At the HISS level, the (1 0 0) surface plane of ScCuSSe (No. 12) (film 12.4 angstroms in thickness) shows a computed band gap of 2.12 eV.
According to HSE06, neutral Au(Pd) (next to 10 Au and 2 Pd) in Pd3Au7 (No. 12) (supercell of 30 atoms, under gold-rich conditions) (remark: doubtful: it includes the strain energy of another functional's geometry) has a formation energy of -0.13 eV.
According to rev-vdW-DF2, Ca2MgIn6 (No. 164) (remark: doubtful: it includes the strain energy of another functional's geometry) has a ΔE_f of -0.28 eV atom⁻¹.
At the r²SCAN level, neutral V(Ga) (site 3 of 3) in La2Au3ZnGa4 (No. 115) (30-site supercell) shows an average outward displacement of the defect's nearest neighbors of -0.190 Å and a largest atomic shift in the host crystal of 0.273 Å.
At the DD-r²SCANH level, P(O) (4-fold site) in fergusonite LuTaO4 (No. 15) (3.12% P substitution) (remark: doubtful) shows a computed largest gap near E_F of 2.598 eV.
According to OFR2, the (1 1 0) surface plane of Ir3Rh2 (No. 139) (film 7.6 angstroms in thickness) has a computed band gap of 0.00 eV.
According to r²SCAN+D3(BJ), Ca(Nb) in Nb3Te4 (No. 176) (substituted fraction x = 1/12) has a density of states within about 0.4 eV of the Fermi energy of 0.403 states/eV per atom.
According to WC, the (11-20) surface plane of Ga3BN2P2 (No. 156) (film 6.7 angstroms in thickness) (remark: doubtful: it includes the strain energy of another functional's geometry) has a surface energy γ of 0.67 J/m².
At the HSE06 level, Cs2CaH4 (I4/mmm) shows a computed largest gap near E_F of 4.072 eV and a computed energy of the lowest unoccupied state relative to the highest occupied state of 4.072 eV.
According to r²SCAN, the (001) surface of theta-Al2O3 (C2/m) (10.9 Å film) has a conduction band minimum below the vacuum level of 3.27 eV. When Al2O3 (phase not stated) is measured, the electron affinity is 1.35 eV.
According to SevenNet-l3i5 (machine-learned potential), SrCa5Ni3Si9 (No. 38) has a mean atomic volume of 19.8 Å^3/atom.
According to r²SCAN+SOC, Bi(Zr) (site 1 of 2) in Hf3Zr4TaN8 (No. 166) (substituted fraction x = 1/8) has a density of states within about 0.4 eV of the Fermi energy of 0.329 states/eV per atom.
At the mBJ level, neutral In(Sc) (site 2 of 3) in YSc6InN8 (No. 123) (32-site supercell) shows a computed energy of the lowest unoccupied state relative to the highest occupied state of 1.230 eV.
According to SOGGA11, Cr3Si-type Mo3Sn has a density of states within about 0.4 eV of the Fermi energy of 0.596 states/eV per atom.
According to r²SCAN-L, CrMnFeGa (No. 216) has a density of states within about 0.4 eV of the Fermi energy of 0.862 states/eV per atom.
According to HSE03, Ti2SnN (No. 194) has a density of states within about 0.2 eV of the Fermi energy of 0.599 states/eV per atom.